Computed values

With r2SCAN+rVV10, we obtain for isolated Ag atom on substrate-free 1H-MoS2 single layer with two side-by-side through-thickness S divacancies (at the saddle point for penetration through the sheet) a vertical distance from the sheet midplane of 0.12 Å, a QTAIM charge of Ag of 0.01 e, a μ_Ag (Hirshfeld) of 0.10 Bohr magnetons, a spin moment of the whole cell (N↑ − N↓) of 1 Bohr magnetons, a minimum Ag–Mo separation of 2.38 Å and a minimum Ag–S separation of 2.61 Å. With PBEsol on rescaled r2SCAN geometries, we obtain for the O–vacancy complex in cubic Au in Fm-3m (oxygen uptake from gaseous O2 at a site bordered by 3 Au, counting the cost of creating the vacancy) (remark: not checked against measurements) a dissolution energy neglecting zero-point vibrations of 1.36 eV and a solution energy with zero-point vibrational energy (ZPVE) evaluated at the r2SCAN level of 1.37 eV. With r2SCAN+rVV10, we obtain for the etch step (*Ge)(*Si)SiF2 + HF(g) → (*Ge)SiF3 + *SiH (HF breaking the Si-Si back bond; once the site has reacted with 1 F2) on Si0.5Ge0.5(100)-(2×1), with one F on each dimer atom (at the Si that starts bonded to F at 1.59, F at 1.59, Si at 2.34 and Ge at 2.38 Å, whose 2.34 Å bond breaks, 1.22 nm² cell) (remark: one random arrangement of the alloy) a transition-state shift in the cell's outward dipole moment, referenced to the surface before the step of 0.02 e Å, a net charge on the reacting F atom at the transition state from Hirshfeld population analysis of -0.05 e, a net charge on the reacting H atom at the transition state from Hirshfeld population analysis of 0.08 e and an outward dipole moment of the cell with the products adsorbed, relative to the unreacted surface of -0.01 e Å. With r²SCAN, we obtain for wurtzite-type AlN with magnesium substituted on 33.3% and vanadium on 16.7% of the cation sites (fully relaxed, single Al24Mg16V8N48 SQS, single domain) (remark: not checked against measurements) a piezoelectric modulus e31 of -0.48 C m⁻², a piezoelectric modulus e15 of -0.14 C m⁻² and an effective thin-film piezoelectric coefficient e31,f of -1.53 C m⁻². Calculations on an O atom (bonded to 3 In and 1 Zn at 1.99 to 2.30 Å) in reduced-density amorphous InGaZnO4 (ρ = 5.53 g cm⁻³) (defect-free, melt-quenched sample 8) with LAK on r2SCAN geometries (remark: such values missed their lab check; a learned potential made the glass) yield a ¹⁷O QCC (C_Q) of -0.91 MHz. Calculations on the H2S + holey h-BN system (one molecule on a free-standing single layer, six atoms of one ring removed, 6 rim atoms bearing one H apiece) with rev-vdW-DF2 on r2SCAN+rVV10 geometries (remark: r2SCAN+rVV10 missed its lab check on the few such cases measured) yield an E_ads (physisorption, negative = bound) of -0.200 eV. With r2SCAN+rVV10, we obtain for a full inhibitor layer of trimethylamine (bound by NMe3 → C3H8N* + ½ H2) on Cu (111), bare (1.48 nm² supercell, coverage of 2.7 molecules/nm²) (remark: the full layer is unfavourable at 200 °C and 100 Pa; this layer may not form) a Φ of 2.96 eV. Calculations on the reaction Ni(cyclo[CCHCHCHCH])(Cp)* → Ni(Cp)* + cyclo[CCHCHCHCH]* on Si-terminated NiSi2(111) with rev-vdW-DF2 (remark: this method missed its lab check) yield a reaction barrier measured from the adsorbed reactant of 0.23 eV.